monoclinic Mg7Nb18O36 in Pm by r2SCAN meta-GGA → rigidity modulus 87 GPa, Young's modulus E 215 GPa
rhombohedral Sn3B2S6 in R-3m by DFT (PBEsol) → rigidity modulus 15 GPa, Young's modulus E 39 GPa